DFT results

- InBr3 (C2/m, #12), ultrathin sheet, 1-layer-thick film: HSE06@PBE EA 4.06 eV
- Al3GaAs3Sb (Cm, #8), (010) surface plane, thickness t = 6.1 Å: LDA EA 5.22 eV
- Pb3STe2 (P-3m1, #164), (10-10) surface plane, thickness t = 3.9 Å: PBE EA 4.09 eV
- rutile GeO2, (001) surface plane, thickness t = 8.7 Å: MS2 EA 6.58 eV
- corundum-type Ga2O3, (0001) surface plane, thickness t = 4.5 Å: PBEsol EA 3.73 eV; vs expt.: Ga2O3 (C2/m): electron affinity = 4 eV
- B2 CsBr, (110) surface plane, thickness t = 9.0 Å: SCAN EA 0.81 eV
- alpha-Bi2O3, (100) surface plane, thickness t = 10.8 Å: PBE+D3 EA 2.01 eV
- zinc-blende InP (F-43m), (110) surface, 6.2 Å film: HSE06@PBE EA 4.40 eV; vs expt.: electron affinity = 4.38 eV (single crystal, (110) face, photoelectric threshold minus gap)
- InBiSe2Te (R3m, #160), ultrathin sheet, thickness of 2 layers: PBE+D3(BJ) (remark: doubtful) EA 4.95 eV
- Na2KAsO4 (I-42m, #121), (100) surface plane, thickness t = 11.5 Å: PBEsol EA 2.97 eV
- Al2InBP4 (P3m1, #156), (11-20) surface plane, thickness t = 5.6 Å: r2SCAN EA 4.66 eV
- LiI, thin film exposing the (110) face, roughly 11 Å in thickness, outermost I sites occupied by H: HSE06@PBE EA 1.21 eV